compound; space group; case; theory; remark; result; measured
anatase hafnium(IV) oxide; -; point defect Pd_Hf, doped at 1 in 10, biaxially strained by -0.5% in the (001) plane; PBE0@PBE; doubtful; computed widest gap near the Fermi level 4.330 eV; undoped HfO2 (monoclinic, P21/c): band gap 5.7 eV
SiO2; P1; Bi substituting for Si (site 3 of 4), 25% Bi; GGA-PBE; -; "computed widest gap near the Fermi level 3.743 eV; computed gap between filled and empty levels 0.513 eV"; undoped SiO2 (amorphous, fused silica): band gap 9.0 eV (298 K)